Simulation summary

[r²SCAN shifted to the HSE06 gap] Cs2MgBe2S4 (space group C2/m): onset of direct absorption at 1 per μm = 4.38 eV, theoretical onset above band gap = 0.58 eV, onset of direct absorption at 10 per μm = 4.84 eV, direct absorption at 589 nm = 0.00 per μm, efficiency of an ideal solar cell 0.5 μm thick by direct absorption = 0.0 %
[r²SCAN] Pd5Cu3 (space group Fmmm): resistivity times mean free path along worst axis = 13.8 ×10⁻¹⁶ Ω m²
[r²SCAN+rVV10] AgZnInTe3 (space group Cm): bulk modulus = 47 GPa
[r²SCAN] Zr3Zn3N (space group Fd-3m): colour CIELAB (L*) = 75, colour CIELAB (a*) = -2, colour CIELAB (b*) = 13, colour CIELAB (C*) = 13